the reaction SiClN(C(CH3)(NCH3))(CH3)* → SiN(C(CH3)(NCH3))(CH3)* + Cl* on Ni/Si-terminated NiSi(010) (axes b < a < c); r2SCAN+rVV10//rev-vdW-DF2 (remark: the same calculation in rev-vdW-DF2 missed its lab check); E$_a$ from the adsorbed reactant 0.52 eV
the reaction cyclo[CCH2CH2CHCCH2CHCH]* → cyclo[CCH2CHCHCCH2CHCH]* + H* on Rh(100); rev-vdW-DF2 (remark: this method missed its lab check); E$_a$ from the adsorbed reactant 0.37 eV
the reaction Ni(dmap)2* → Ni(CH3N(CH3)CH2C(CH3)O)(dmap)* + H* on Al/Ni-terminated NiAl(110) precovered with 2.4 CH3 per nm², 1.64 nm² cell, dmap: 1-dimethylamino-2-propoxide; r2SCAN+rVV10//rev-vdW-DF2 (remark: the same calculation in rev-vdW-DF2 missed its lab check on clean surfaces' barriers); E$_a$ from the adsorbed reactant 1.26 eV; change in apparent activation energy relative to the clean surface, both measured from the gas phase 0.04 eV
C$_2$H$_5$* → CH$_3$* + CH$_2$* on the Mo/Si-terminated tetragonal MoSi$_2$(110) surface; r2SCAN+rVV10//rev-vdW-DF2 (remark: the same calculation in rev-vdW-DF2 missed its lab check); E$_a$ from the adsorbed reactant 1.55 eV
reaction Ir(cod)(Cp)* → Ir(Cp)* + cod* on Ir(111) precovered with 7.4 O per nm², 1.61 nm² cell, cod: 1,5-cyclooctadiene; rev-vdW-DF2 (remark: this method missed its lab check on clean surfaces' barriers; DFT didn't follow the whole path); E$_a$ from the adsorbed reactant 1.47 eV
reaction Ti(CH3CH(CH3)O)2* → TiO(CH3CH(CH3)O)* + CH3CHCH3* on N/Ti-terminated TiN(100); rev-vdW-DF2 (remark: this method missed its lab check; the barrier may be too low, as DFT didn't follow the whole path); E$_a$ from the adsorbed reactant 1.26 eV
reaction Ru(cyclo[CH2CHCHCHCHCH])(PhEt)* → Ru(PhEt)* + cyclo[CH2CHCHCHCHCH]* on Ru(0001), PhEt: ethylbenzene; optB88-vdW//rev-vdW-DF2 (remark: the same calculation in rev-vdW-DF2 missed its lab check; an adsorbate's ring lies on the surface, and has nearly left its metal; only an estimate, as no saddle converged); E$_a$ from the adsorbed reactant 0.21 eV
the reaction Si3H8* → SiH3SiH2SiH2* + H* on Si-terminated NiSi2(111) precovered with 7.8 CO per nm², 1.15 nm² cell; rev-vdW-DF2 (remark: this method missed its lab check on clean surfaces' barriers; the surface itself rearranges; the layer rearranges into a lower form than its reference; an adsorbed state may be short-lived; the layer has a lower arrangement that the search missed; counts from the reactant's rearranged layer; the top may be too high, as its layer is in a higher form than the reactant's; the layer is metastable); E$_a$ from the adsorbed reactant 0.72 eV
reaction HfH(cyclo[CCHCHCHCH])(Cp)* → Hf(cyclo[CCHCHCHCH])(Cp)* + H* on Hf/N-terminated HfN(100); RPBE//rev-vdW-DF2; E$_a$ from the adsorbed reactant 1.20 eV
the reaction AlF2* → AlF* + F* on Al-terminated D023-ZrAl3(110); rev-vdW-DF2 (remark: this method missed its lab check); E$_a$ from the adsorbed reactant 0.57 eV
surface decomposition of CH$_3$CH(CH$_3$)CH$_3$* to CH$_3$CH(CH$_2$)CH$_3$* + H* on the Al termination of Ni$_2$Al$_3$(10$\bar{1}$1); optB88-vdW//rev-vdW-DF2 (remark: the same calculation in rev-vdW-DF2 missed its lab check); E$_a$ from the adsorbed reactant 1.24 eV; saddle-point energy with respect to the gaseous reactant 0.77 eV
the reaction SiH2Cl2* → SiH2Cl* + Cl* on Si-terminated CoSi2(111) precovered with 4.0 (Cp) per nm², 1.49 nm² cell; optB88-vdW//rev-vdW-DF2 (remark: the same calculation in rev-vdW-DF2 missed its lab check on clean surfaces' barriers; the layer has a lower arrangement that the search missed; the barrier may be too low, as DFT didn't follow the whole path); E$_a$ from the adsorbed reactant 1.72 eV; saddle-point energy with respect to the gaseous reactant 1.14 eV
reaction Pt(CH2CHCH2)2* → Pt(CH2CHCH2)* + CH2CHCH2* on Si-terminated PtSi(011) (axes b < a < c) precovered with 15.8 Si per nm², in-plane cell area 1.58 nm²; RPBE//rev-vdW-DF2 (remark: the surface itself rearranges; the barrier may be far too high, as the path may not begin at the reactant's lowest pose; the search may have missed a lower arrangement of the layer); E$_a$ from the adsorbed reactant 0.83 eV
*MoO$_2$Br$_2$ → *MoOBr$_2$ + *O on CO*-precovered Mo(321), 7.2 CO* nm⁻², in-plane cell area 1.11 nm²; r2SCAN+rVV10//rev-vdW-DF2 (remark: the same calculation in rev-vdW-DF2 missed its lab check on clean surfaces' barriers; the layer rearranges into a higher form than its reference, and a lower one may exist; it may split as it lands); E$_a$ from the adsorbed reactant 0.48 eV
decomposition of chemisorbed or physisorbed AlH(CH$_3$)$_2$F to surface-bound Al(CH$_3$)$_2$F and H on Al/Ru-terminated RuAl(110); optB88-vdW//rev-vdW-DF2 (remark: the same calculation in rev-vdW-DF2 missed its lab check; the saddle has no imaginary mode on a rigid slab; the saddle is mainly another motion than the bond's breaking); E$_a$ from the adsorbed reactant 0.02 eV
reaction Al(CH3)(Cp)* → Al(CH3)* + (Cp)* on Al/Cu-terminated η2-CuAl(001) (axes b < c < a); rev-vdW-DF2 (remark: this method missed its lab check; the saddle has no imaginary mode on a rigid slab); E$_a$ from the adsorbed reactant 0.08 eV
reaction Al(N(CH3)2)(Me-amd)* → Al(Me-amd)* + N(CH3)2* on Al/Cu-terminated θ-CuAl2(101), Me-amd: N,N'-dimethylacetamidinate; r2SCAN+rVV10//rev-vdW-DF2 (remark: the same calculation in rev-vdW-DF2 missed its lab check); E$_a$ from the adsorbed reactant 0.83 eV
reaction Ti(N(CH3)2)3(Cp)* → Ti(N(CH3)2)3* + (Cp)* on Si-terminated C54-TiSi2(111) precovered with 8.8 Cl per nm², in-plane cell area 1.82 nm²; optB88-vdW//rev-vdW-DF2 (remark: the same calculation in rev-vdW-DF2 missed its lab check on clean surfaces' barriers; the surface itself rearranges; the layer rearranges into a lower form than its reference; an adsorbed state may be short-lived; counts from the reactant's rearranged layer; may include a further rebuilding of the surface; a lower path may have been missed); E$_a$ from the adsorbed reactant 1.62 eV
AlI$_3$* → AlI$_2$* + I* on Al/Ir-terminated IrAl(110) with 4.9 I per nm² already adsorbed, in-plane cell area 1.02 nm²; r2SCAN+rVV10//rev-vdW-DF2 (remark: the same calculation in rev-vdW-DF2 missed its lab check on clean surfaces' barriers); E$_a$ from the adsorbed reactant 0.48 eV; change in apparent activation energy relative to the clean surface, both measured from the gas phase 3.20 eV
decomposition of MoO$_2$Cl$_2$* to MoO$_2$Cl* + Cl* over silicon-terminated Mo$_3$Si(110) with preadsorbed oxygen (11.8 atoms/nm²), in-plane cell area 1.35 nm²; RPBE//rev-vdW-DF2 (remark: the surface itself rearranges; the layer rearranges into a higher form than its reference, and a lower one may exist; it may split as it lands; the layer has a lower arrangement that the search missed; the reactant is unbound in this method, so this means little); E$_a$ from the adsorbed reactant 0.74 eV
reaction Ta(CH$_3$)$_3$Cl$_2$* → Ta(CH$_3$)$_2$Cl$_2$* + CH$_3$* on Al-terminated Al$_3$Ta(110) precovered with 5.0 C$_2$H$_5$ per nm², in-plane cell area 1.4 nm²; RPBE//rev-vdW-DF2 (remark: the barrier may be too high, as the path starts above the reactants' lowest state; a lower path may have been missed; DFT didn't follow the whole path; the reactant is unbound in this method, so this means little); E$_a$ from the adsorbed reactant 2.27 eV
reaction Al(CH3)2(Cp)* → Al(CH3)(Cp)* + CH$_3$* on Al/Rh-terminated RhAl(110); optB88-vdW//rev-vdW-DF2 (remark: the same calculation in rev-vdW-DF2 missed its lab check; an adsorbate's ring lies on the surface, and has nearly left its metal); E$_a$ from the adsorbed reactant 0.19 eV
scission of surface-bound CCHC(O)O into surface-bound CHC and CO$_2$ on Pt(111); RPBE//rev-vdW-DF2; E$_a$ from the adsorbed reactant 0.94 eV
scission of surface-bound Al(CH$_3$)$_3$Cl into surface-bound Al(CH$_3$)$_2$Cl and CH$_3$ on W(110); r2SCAN+rVV10//rev-vdW-DF2 (remark: the same calculation in rev-vdW-DF2 missed its lab check; a bond is so stretched that an adsorbate may be little more than its pieces); E$_a$ from the adsorbed reactant 0.02 eV
reaction CH3* → CH2* + H* on Al-terminated γ-TiAl(110) precovered with 10.2 CH3 per nm², in-plane cell area 1.37 nm²; optB88-vdW//rev-vdW-DF2 (remark: the same calculation in rev-vdW-DF2 missed its lab check on clean surfaces' barriers; the surface itself rearranges; the layer rearranges into a lower form than its reference; the layer has a lower arrangement that the search missed; counts from the reactant's rearranged layer; the top may be too high, as its layer is in a higher form than the reactant's; may include a further rebuilding of the surface); E$_a$ from the adsorbed reactant 0.62 eV; E$_{TS}$ − E(separately adsorbed products) 1.54 eV
decomposition of AlH(CH$_3$)$_2$* to Al(CH$_3$)$_2$* + H* over aluminum-terminated Al$_3$Ti(110) with preadsorbed iodine (6.4 atoms/nm²), in-plane cell area 1.4 nm²; r2SCAN+rVV10//rev-vdW-DF2 (remark: the same calculation in rev-vdW-DF2 missed its lab check on clean surfaces' barriers; the surface itself rearranges; the layer rearranges into a lower form than its reference; an adsorbed state may be short-lived; the layer has a lower arrangement that the search missed; the barrier may be far too high, as the path may not begin at the reactant's lowest pose; counts from the reactant's rearranged layer; the top may be too high, as its layer is in a higher form than the reactant's); E$_a$ from the adsorbed reactant 0.23 eV
reaction Ni(CH2CHCH2)(Cp)* → Ni(CH2CHCH)(Cp)* + H* on Ni-terminated δ-Ni2Si(100) (axes b < a < c) precovered with 13.4 Si per nm², in-plane cell area 1.05 nm²; optB88-vdW//rev-vdW-DF2 (remark: the same calculation in rev-vdW-DF2 missed its lab check on clean surfaces' barriers; the surface itself rearranges); E$_a$ from the adsorbed reactant 1.70 eV; saddle-point energy with respect to the gaseous reactant -0.63 eV